{"compound": "Li1 S2 Sb1", "space_group": "C2/c", "system": "-1% equibiaxial strain in (100)", "method": "PBEsol", "energy relative to the unstrained cell [meV/atom]": 1.157, "mean in-plane stress, positive in tension [GPa]": -0.917}
{"compound": "La1 Ni1 Si1", "space_group": "I4_1md", "system": "-2% equibiaxial strain in (001)", "method": "LDA", "strain normal to the (001) plane [%]": 2.063}
{"compound": "Ge1 Ni3 Si2", "space_group": "Pmm2", "method": "PBE", "lattice constant a [Å]": 3.173, "lattice constant b [Å]": 3.259, "lattice constant c [Å]": 14.27, "density [g/cm³]": 6.861, "mean distance to the nearest neighbour [Å]": 2.347, "shortest distance from Ni to its first shell of neighbours [Å]": 2.309}
{"compound": "Bi1 In2 O6 Y1", "space_group": "P-3m1", "method": "SevenNet-l3i5 (machine-learned potential)", "elastic constant C44 [GPa]": 57.76, "Poisson's ratio (Hill average)": 0.335, "longitudinal speed of sound in a polycrystal [km/s]": 5.355, "transverse speed of sound in a polycrystal [km/s]": 2.669, "elastic Debye temperature [K]": 360.1}
{"compound": "SrAl2ZrO6", "space_group": "P4/mmm", "system": "at 6 GPa", "method": "PBEsol", "mean electron effective mass [electron masses]": 0.57}
{"compound": "manganous bromide", "system": "two-dimensional (2D) nanosheet, under an in-plane biaxial strain of +0.5%", "method": "PBEsol", "net magnetic moment [μB per atom]": 1.67}
{"compound": "iridium", "system": "-0.75% equibiaxial strain in (111)", "method": "GFN1-xTB (tight binding)", "energy relative to the unstrained cell [meV/atom]": 1.742, "mean in-plane stress, positive in tension [GPa]": -3.021}
{"compound": "O6 Ru1 Sr2 Ti1", "space_group": "P4/mmm", "system": "-2.4% equibiaxial strain in (100)", "method": "PBEsol", "remark": "doubtful", "energy relative to the unstrained cell [meV/atom]": 16.39, "mean in-plane stress, positive in tension [GPa]": -9.328}